{"compound": "LaTiTaO6", "space_group": "C2", "method": "r2SCAN meta-GGA", "elastic modulus c11 [GPa]": 178, "elastic modulus c12 [GPa]": 67.6, "elastic modulus c13 [GPa]": 101, "elastic modulus c22 [GPa]": 227, "elastic modulus c23 [GPa]": 129, "elastic modulus c33 [GPa]": 237}